DFT results

| crystal | symmetry | functional | result | measured |
|---|---|---|---|---|
| hexagonal WSi2 | P6222 | r2SCAN shifted to the HSE06 gap | RI at 589 nm (polarization ⊥ c) 6.15; refractive index n in the crystallographic c direction at λ = 589 nm 5.31 | WSi2 (C11b, I4/mmm): refractive index 1.159 (single crystal, at 193.7 nm, in the basal plane, reflectivity and ellipsometry), refractive index 1.073 (single crystal, at 193.7 nm, along c, reflectivity and ellipsometry) |
| KNaNbOF5 | Pna21 | r2SCAN shifted to the HSE06 gap | index of refraction for a-polarized light (589 nm) 1.58; n_b(589 nm) 1.51; refractive index n in the crystallographic c direction at λ = 589 nm 1.48 | - |
| DyWO4Cl | No. 12 | r2SCAN shifted to the HSE06 gap | n_b(589 nm) 1.86; principal refractive index at 589 nm (axis inclined 4° to c) 1.96; 589 nm index of refraction with vibration direction approximately normal to (100) 1.96 | - |
| Cs2Na2CeO4 (cesium sodium cerium oxide) | No. 12 | r2SCAN shifted to the HSE06 gap | principal refractive index at 589 nm (axis inclined 11° to c) 1.85; n_b(589 nm) 1.92; index of refraction at 589 nm along a principal axis tilted 31° from a 1.93 | - |
| C5H10Cl4N3O2P3 | No. 2 | r2SCAN+rVV10 shifted to the HSE06 gap | principal refractive index at 589 nm (32° from b) 1.66; principal refractive index at 589 nm (axis inclined 43° to c) 1.68; index of refraction at 589 nm along a principal axis tilted 17° from a 1.68 | - |
| (ClF)(Cl2)2 | No. 8 | r2SCAN+rVV10 shifted to the HSE06 gap | n_b(589 nm) 1.49; index of refraction at 589 nm for light polarized perpendicular to the ab-plane 2.03; index of refraction for a-polarized light (589 nm) 2.13 | - |
| BaAuNpO6 (barium gold neptunium oxide) | No. 5 | r2SCAN shifted to the HSE06 gap with spin–orbit coupling | principal refractive index at 589 nm (axis inclined 8° to c) 2.07; n_b(589 nm) 2.34; 589 nm index of refraction with vibration direction approximately normal to (100) 2.35 | - |
| NaInWF6 (sodium indium tungsten fluoride) | No. 163 | r2SCAN+U shifted to the HSE06 gap | RI at 589 nm (polarization ⊥ c) 1.67; refractive index n in the crystallographic c direction at λ = 589 nm 1.68 | - |
| KSrYCl6 (potassium strontium yttrium chloride) | No. 163 | r2SCAN+rVV10 shifted to the HSE06 gap | RI at 589 nm (polarization ⊥ c) 1.65; refractive index n in the crystallographic c direction at λ = 589 nm 1.63 | - |
| FrRb3H4 | I4/mmm | r2SCAN+rVV10 shifted to the HSE06 gap | RI at 589 nm (polarization ⊥ c) 1.73; refractive index n in the crystallographic c direction at λ = 589 nm 1.72 | - |
| ZnCoON | No. 129 | r2SCAN shifted to the HSE06 gap | RI at 589 nm (polarization ⊥ c) 3.00; refractive index n in the crystallographic c direction at λ = 589 nm 3.25 | - |
| C13H8O3S | No. 15 | r2SCAN+rVV10 shifted to the HSE06 gap | principal refractive index at 589 nm (axis inclined 33° to c) 1.61; n_b(589 nm) 2.12; index of refraction at 589 nm along a principal axis tilted 17° from a 2.17 | - |
| MgNiNpO6 (magnesium nickel neptunium oxide) | No. 15 | r2SCAN+U shifted to the HSE06 gap | principal refractive index at 589 nm (axis inclined 13° to c) 2.37; index of refraction at 589 nm along a principal axis tilted 15° from a 2.73; n_b(589 nm) 2.90 | - |
| Rb3NdTm2Se6 | C2/m | r2SCAN+rVV10 shifted to the HSE06 gap | index of refraction at 589 nm for light polarized perpendicular to the ab-plane 2.31; n_b(589 nm) 2.45; index of refraction for a-polarized light (589 nm) 2.46 | - |
| Cs2RbKV2O7 | No. 12 | r2SCAN shifted to the HSE06 gap | principal refractive index at 589 nm (axis inclined 35° to c) 1.74; n_b(589 nm) 1.83; index of refraction at 589 nm along a principal axis tilted 22° from a 1.84 | - |
| CsNaPb2Cl6 (cesium sodium lead chloride) | No. 146 | r2SCAN shifted to the HSE06 gap with spin–orbit coupling | RI at 589 nm (polarization ⊥ c) 2.02; refractive index n in the crystallographic c direction at λ = 589 nm 2.03 | - |
| TiAt2 | No. 164 | r2SCAN+rVV10 shifted to the HSE06 gap | RI at 589 nm (polarization ⊥ c) 2.60; refractive index n in the crystallographic c direction at λ = 589 nm 2.27 | - |
| UBrCl4 | No. 2 | r2SCAN+rVV10 shifted to the HSE06 gap | principal refractive index at 589 nm (61° from b) 1.96; principal refractive index at 589 nm (30° from b) 2.04; principal refractive index at 589 nm (axis inclined 17° to c) 2.07 | - |
| Cs3K2AuAs2 | R-3m | r2SCAN+rVV10 shifted to the HSE06 gap | RI at 589 nm (polarization ⊥ c) 2.88; refractive index n in the crystallographic c direction at λ = 589 nm 3.63 | - |
| Ni15O28 | P-1 | r2SCAN+U shifted to the HSE06 gap | principal refractive index at 589 nm (axis inclined 42° to c) 2.52; index of refraction at 589 nm along a principal axis tilted 38° from a 3.28; principal refractive index at 589 nm (32° from b) 3.32 | - |
| Bi2GeSe4 | No. 166 | r2SCAN+rVV10 shifted to the HSE06 gap | RI at 589 nm (polarization ⊥ c) 6.58; refractive index n in the crystallographic c direction at λ = 589 nm 5.47 | - |
| Cs2Cd2Po2S | No. 12 | r2SCAN+rVV10 shifted to the HSE06 gap | principal refractive index at 589 nm (axis inclined 24° to c) 2.79; index of refraction at 589 nm along a principal axis tilted 56° from a 2.84; n_b(589 nm) 3.13 | - |
| KFeIrO6 | C2 | r2SCAN+U shifted to the HSE06 gap | index of refraction at 589 nm along a principal axis tilted 10° from a 2.34; refractive index at 589 nm nearly normal to the ab plane 2.48; n_b(589 nm) 3.74 | - |
| TiTa2O6 | P42/mnm | r2SCAN+U shifted to the HSE06 gap | RI at 589 nm (polarization ⊥ c) 2.23; refractive index n in the crystallographic c direction at λ = 589 nm 2.82 | - |
| NpOF | Pmmn | r2SCAN shifted to the HSE06 gap | index of refraction for a-polarized light (589 nm) 2.24; n_b(589 nm) 2.20; refractive index n in the crystallographic c direction at λ = 589 nm 2.09 | - |
| C14H18CuN4O14 | No. 2 | r2SCAN+rVV10 shifted to the HSE06 gap | index of refraction at 589 nm along a principal axis tilted 44° from a 1.49; principal refractive index at 589 nm (43° from b) 1.68; principal refractive index at 589 nm (axis inclined 27° to c) 1.77 | - |
| NH4AgWS4 | No. 82 | r2SCAN+rVV10 shifted to the HSE06 gap | RI at 589 nm (polarization ⊥ c) 2.66; refractive index n in the crystallographic c direction at λ = 589 nm 2.73 | - |
| Tl2ThAs2O6 | No. 12 | r2SCAN+rVV10 shifted to the HSE06 gap | principal refractive index at 589 nm (axis inclined 23° to c) 2.09; n_b(589 nm) 2.11; index of refraction at 589 nm along a principal axis tilted 13° from a 2.15 | - |
| C10H8CdN6Se2 | No. 14 | r2SCAN+rVV10 shifted to the HSE06 gap | principal refractive index at 589 nm (axis inclined 41° to c) 1.69; index of refraction at 589 nm along a principal axis tilted 38° from a 1.92; n_b(589 nm) 2.11 | - |
| C28H26N4O4 | P-1 | r2SCAN+rVV10 shifted to the HSE06 gap | principal refractive index at 589 nm (37° from b) 1.62; index of refraction at 589 nm along a principal axis tilted 39° from a 1.77; principal refractive index at 589 nm (axis inclined 49° to c) 2.23 | - |
| Ba2CaPbSe4 (barium calcium lead selenide) | No. 10 | r2SCAN+rVV10 shifted to the HSE06 gap | 589 nm index of refraction with vibration direction approximately normal to (100) 2.67; principal refractive index at 589 nm (axis inclined 10° to c) 2.73; n_b(589 nm) 2.73 | - |
| CsAgPdBr6 | P312 | r2SCAN+rVV10 shifted to the HSE06 gap | RI at 589 nm (polarization ⊥ c) 2.24; refractive index n in the crystallographic c direction at λ = 589 nm 2.30 | - |